Computed values

r²SCAN run on tetragonal GaAgS2 finished: mean linear CTE at 300 K = 7.3 ×10⁻⁶ K⁻¹, average linear CTE (300–1000 K) = 8.1 ×10⁻⁶ K⁻¹, fully quasi-harmonic thermal expansion coefficient at 300 K = 7.6 ×10⁻⁶ K⁻¹, mode-averaged Grüneisen parameter ⟨γ⟩ at T = 300 K = 0.84; vs observed: linear thermal expansion coefficient 3.33 10⁻⁶/K (chalcopyrite, 301 K, average over axes, X-ray powder diffraction)
r²SCAN run on YIr2AlB (Cmcm), 193Ir Mössbauer spectrum finished: quadrupole splitting (QS) at the Ir site = -3.11 mm/s, EFG tensor eigenvalue Vzz for Ir = -20.1 ×10²¹ V/m², Ir quadrupolar asymmetry parameter ηQ = 0.09
HSE06 + spin-orbit coupling run on Ca2SrTe3 (P-3m1, No. 164) finished: intrinsic electrical conductivity in the a direction divided by the relaxation time at 900 K = 2.8e-05 ×10¹⁸ per Ω m s, relaxation-time-normalized electrical conductivity of the undoped crystal parallel to the c axis at 900 K = 2.8e-05 ×10¹⁸ per Ω m s
r²SCAN run on AuAgLa (Pmma, No. 51), 197Au Mössbauer parameters finished: quadrupole splitting (QS) at the Au site = 3.57 mm/s, EFG tensor eigenvalue Vzz for Au = 33.7 ×10²¹ V/m², Au quadrupolar asymmetry parameter ηQ = 0.04
r²SCAN run on Au4PtMn2 (C2/m, No. 12) finished: EFG tensor eigenvalue Vzz for Pt = -11.5 ×10²¹ V/m², Pt quadrupolar asymmetry parameter ηQ = 0.07
r2SCAN with HSE06 band edges run on La2W2O9 (P-1), W on La's site, site 2i at 0.12 0.41 0.27 finished: emission FWHM at 300 K for hole capture in charge state +2 = 0.71 eV
r2SCAN + spin-orbit coupling run on Au2Co3Ta2 (R-3m, No. 166) finished: μ_orb of Au (spins ∥ c) = 0.014 μ_B
r²SCAN run on AuEuP (P63/mmc, No. 194) finished: absolute value of eQV_zz/h at the gold nucleus = 595 MHz, highest zero-field quadrupole resonance frequency of the Au nuclei = 298 MHz
r2SCAN+U run on olivine FeLiPO4, calculated at 300 K finished: heat-capacity-weighted anharmonic linewidth-to-frequency ratio in percent = 3.7
r²SCAN run on AgPt6Mo (P4/mmm, No. 123) finished: stiffness matrix element C11 = 342 GPa, stiffness matrix element C12 = 193 GPa, stiffness matrix element C13 = 208 GPa, stiffness matrix element C33 = 324 GPa, stiffness matrix element C44 = 108 GPa, stiffness matrix element C66 = 99.5 GPa
r2SCAN + spin-orbit coupling run on CrFr2F5 (P4/mmm, No. 123) finished: magneto-crystalline anisotropy energy E_MCA = -0.034 meV per magnetic atom
r²SCAN run on Ir3NiSr2Si4 (P-4m2, No. 115) finished: rigidity modulus = 42.6 GPa, tensile modulus = 116 GPa, Poisson's ratio = 0.36, bulk modulus B = 133 GPa, A^U = 0.91
r2SCAN+rVV10 with HSE06 band edges run on TiGe2(010)/PbCl2(001) interface (remark: this method failed a lab check: a barrier's change between two metals on one substrate) finished: n-SBH = 0.63 eV
r2SCAN + spin-orbit coupling run on Zn4Fe (I4/m, No. 87) finished: μ_orb of Fe (spins ∥ c) = 0.053 μ_B, Fe orbital moment for magnetization along the a axis = 0.058 μ_B
r2SCAN+U run on Mn3SiS2F6 (C2) finished: electron effective mass for density of states calculations = 0.63 m0, electron effective density of states (Nc) at 300 K = 1.3e+19 per cm³, gap to the next-higher conduction band in the same spin channel = 0.44 eV, effective hole mass = 2.7 m0, hole density-of-states effective mass = 3.2 m0, Nv at 300 K = 1.4e+20 per cm³
r²SCAN run on V2IrSrO8 (P-3m1, No. 164) finished: absolute value of eQV_zz/h at the iridium nucleus = 284 MHz, highest zero-field quadrupole resonance frequency of the Ir nuclei = 160 MHz
r2SCAN+rVV10 with HSE06 band edges run on Pnma LaBO3(101) on P4/nmm BiOF(001) (remark: this method missed its lab check) finished: conduction-band edge of LaBO3 above that of BiOF = 3.33 eV
r²SCAN run on CoBaN (Pnma, No. 62) finished: magnon bandwidth W = 252 meV, highest magnon speed = 44 km/s
HSE06 + spin-orbit coupling run on PtSi3P2 (P1, No. 1), conduction-band electrons finished: (PF/τ)_max (600 K, abs(S) ≥ 100 μV/K) = 42 ×10¹⁰ W/(m K² s)
HSE06 run on ZnSnAs2(101)/AgGaSe2(101) (remark: this method missed its lab check) finished: valence-band edge of ZnSnAs2 above that of AgGaSe2 = 0.54 eV, conduction-band edge of ZnSnAs2 above that of AgGaSe2 = -0.20 eV
r²SCAN run on CuAuIn2S4 (Fmm2), 197Au Mössbauer spectrum finished: quadrupole splitting (QS) at the Au site = -4.92 mm/s, EFG tensor eigenvalue Vzz for Au = -45.2 ×10²¹ V/m², Au quadrupolar asymmetry parameter ηQ = 0.39
HSE06 + spin-orbit coupling run on Sn4GeTe4Se (R3m) finished: Seebeck coefficient Sa of the undoped material at 600 K = 15 uV/K, Seebeck coefficient Sa of the undoped material at 900 K = 4 uV/K, undoped c-axis Seebeck coefficient at 300 K = -332 uV/K, undoped c-axis Seebeck coefficient at 600 K = -262 uV/K, undoped c-axis Seebeck coefficient at 900 K = -168 uV/K
r²SCAN run on L12 Ir3Pa finished: EFG tensor eigenvalue Vzz for Ir = -8.76 ×10²¹ V/m², Ir quadrupolar asymmetry parameter ηQ = 0.00, absolute value of eQV_zz/h at the iridium nucleus = 173 MHz, highest zero-field quadrupole resonance frequency of the Ir nuclei = 86.4 MHz
HSE06 + spin-orbit coupling run on BiN2F5 (Immm), holes (remark: The holes are so heavy that they may hop rather than move in bands, which the calculation assumes) finished: Seebeck coefficient S at T = 300 K and doping concentration 1e+18 cm⁻³ = 838 uV/K, Seebeck coefficient S at T = 300 K and doping concentration 1e+19 cm⁻³ = 640 uV/K, Seebeck coefficient S at T = 300 K and doping concentration 1e+20 cm⁻³ = 441 uV/K, Seebeck coefficient S at T = 300 K and doping concentration 1e+21 cm⁻³ = 240 uV/K